Calculated properties

wurtzite-derived Zn2PN3 by r2SCAN -> lattice thermal conductivity in its best direction at 300 K by the Boltzmann equation in r2SCAN 33.85 W/(m K)
tetragonal BeZnSi2P4 (space group #82) by r2SCAN -> lattice thermal conductivity in its best direction at 300 K by the Boltzmann equation in r2SCAN 40.59 W/(m K)
trirutile Al2TeO6 by r2SCAN -> lattice thermal conductivity in its best direction at 300 K by the Boltzmann equation in r2SCAN 35.64 W/(m K)
KSnSb (space group P63mc) by r2SCAN -> lattice thermal conductivity in its best direction at 300 K by the Boltzmann equation in r2SCAN 2.66 W/(m K)
tetragonal MgBeTe2 (space group #122) by r2SCAN -> lattice thermal conductivity in its best direction at 300 K by the Boltzmann equation in r2SCAN 16.69 W/(m K)
orthorhombic LaBiSe3 (space group #63) by r2SCAN+rVV10 -> lattice thermal conductivity in its best direction at 300 K by the Boltzmann equation in r2SCAN 1.57 W/(m K)
tetragonal Ba3In2O6 (space group #139) by r2SCAN -> lattice thermal conductivity in its best direction at 300 K by the Boltzmann equation in r2SCAN 2.63 W/(m K)
ZnGeO3 ilmenite by r2SCAN -> lattice thermal conductivity in its best direction at 300 K by the Boltzmann equation in r2SCAN 10.66 W/(m K), rise in the lattice thermal conductivity in r2SCAN at 300 K with one isotope of each element 1.79 %
rhombohedral SrBi2Te4 (space group #166) by r2SCAN+rVV10 -> lattice thermal conductivity in its best direction at 300 K by the Boltzmann equation in r2SCAN 2.36 W/(m K)
Zr3GeO8 (space group I-42m) by r2SCAN -> lattice thermal conductivity in its best direction at 300 K by the Boltzmann equation in r2SCAN 4.76 W/(m K)
y-Y2Si2O7 by r2SCAN -> lattice thermal conductivity in its best direction at 300 K by the Boltzmann equation in r2SCAN 8.05 W/(m K)
tetragonal Cd3ZnTe4 (space group #121) by r2SCAN+rVV10 -> lattice thermal conductivity in its best direction at 300 K by the Boltzmann equation in r2SCAN 4.40 W/(m K)
zinc-blende GaN by r2SCAN -> lattice thermal conductivity in its best direction at 300 K by the Boltzmann equation in r2SCAN 224.11 W/(m K), rise in the lattice thermal conductivity in r2SCAN at 300 K with one isotope of each element 44.2 %
pyrochlore Lu2Sn2O7 by r2SCAN -> lattice thermal conductivity in its best direction at 300 K by the Boltzmann equation in r2SCAN 2.41 W/(m K)
monoclinic BaSn3S4 (space group #6) by r2SCAN+rVV10 -> lattice thermal conductivity in its best direction at 300 K by the Boltzmann equation in r2SCAN 1.57 W/(m K)
orthorhombic BaMg2O3 (space group #36), temperature: 300 by r2SCAN -> lattice thermal conductivity in its best direction at 300 K by the Boltzmann equation in r2SCAN 6.40 W/(m K), mean lattice thermal conductivity with one isotope of each element at 300 K by the Boltzmann equation in r2SCAN 5.68 W/(m K), share of the heat-carrying phonons' scattering that is by four-phonon collisions at 300 K by the Boltzmann equation in r2SCAN 9.5 %, free path beyond which half of the heat is carried at 300 K by the Boltzmann equation in r2SCAN 41.1 nm, lattice thermal conductivity along a at 300 K by the Boltzmann equation in r2SCAN 5.27 W/(m K), lattice thermal conductivity along b at 300 K by the Boltzmann equation in r2SCAN 5.14 W/(m K)
2H-AgCoO2 (space group #194) by r2SCAN -> lattice thermal conductivity in its best direction at 300 K by the Boltzmann equation in r2SCAN 93.09 W/(m K), rise in the lattice thermal conductivity in r2SCAN at 300 K with one isotope of each element 1.6 %
monoclinic Ag2B2Te3Se (space group #5) by r2SCAN -> lattice thermal conductivity in its best direction at 300 K by the Boltzmann equation in r2SCAN 0.84 W/(m K)
chalcopyrite-type ZnSnP2 by r2SCAN+rVV10 -> lattice thermal conductivity in its best direction at 300 K by the Boltzmann equation in r2SCAN 41.02 W/(m K), rise in the lattice thermal conductivity in r2SCAN with dispersion forces at 300 K with one isotope of each element 15.1 %
Cu2CdSiTe2S2 (space group C2) by r2SCAN -> lattice thermal conductivity in its best direction at 300 K by the Boltzmann equation in r2SCAN 3.89 W/(m K)
tetragonal Al2SbP (space group #122) by r2SCAN -> lattice thermal conductivity in its best direction at 300 K by the Boltzmann equation in r2SCAN 32.07 W/(m K)
tetragonal Cu2ZnSnS4 (space group #82) by r2SCAN -> lattice thermal conductivity in its best direction at 300 K by the Boltzmann equation in r2SCAN 9.62 W/(m K)
Ruddlesden–Popper Ba3Zr2O7 by r2SCAN -> lattice thermal conductivity in its best direction at 300 K by the Boltzmann equation in r2SCAN 3.67 W/(m K)
triclinic Sc4Ge3O12 (space group #2) by r2SCAN -> lattice thermal conductivity in its best direction at 300 K by the Boltzmann equation in r2SCAN 5.23 W/(m K)